Calculated properties

| crystal | symmetry | system | theory | phonon frequency below which 50% of the heat is carried [cm-1] | phonon frequency below which 90% of the heat is carried [cm-1] |
|---|---|---|---|---|---|
| AgAl3As2Te2 | P-4m2 | at 600 K | r²SCAN+rVV10 | 68 | 188 |
| Li3BN2 | P21/c | at 300 K | DFT (r2SCAN) | 83 | 285 |
| NiHf2S4 | Cm | at 600 K | DFT (r2SCAN) | 43 | 97 |
| stannite CuZn2InSe4 | - | at 300 K | DFT (r2SCAN) | 34 | 80 |
| CuGaF6 (copper gallium fluoride) | R-3, no. 148 | at 600 K | DFT (r2SCAN) | 81 | 191 |
| Ca2NbWO6 | P21/c | at 600 K | r²SCAN+U | 71 | 227 |
| MgAu2F8 (magnesium gold fluoride) | P21/c, no. 14 | at 300 K | DFT (r2SCAN) | 33 | 136 |
| alpha-Fe2O3 | - | at 600 K | r²SCAN+U | 86 | 241 |
| CaV2O(PO4)2 | Pnma, no. 62 | at 300 K | r²SCAN+U | 70 | 309 |
| GePS | Pnna, no. 52 | at 600 K | r²SCAN+rVV10 | 52 | 126 |
| CaGe(PO4)2 | C2/c, no. 15 | at 300 K | DFT (r2SCAN) | 81 | 259 |
| Zn2Sn2SbAs3 | C2, no. 5 | at 600 K | r²SCAN+rVV10 | 36 | 91 |